DFT results

Compound; Space group; System; Functional; Remark; Result
Li; Immm; Ti substituting for Li, 1 in 48; PBEsol; doubtful; largest atomic spin magnetic moment 2.010 μB
MgCd2SeTe2; Cm; neutral V(Se) defect (next to 2 Cd and 2 Mg), supercell of 36 atoms; r2SCAN; -; "calculated largest gap near EF 1.647 eV; calculated electronic gap between occupied and empty levels 1.647 eV"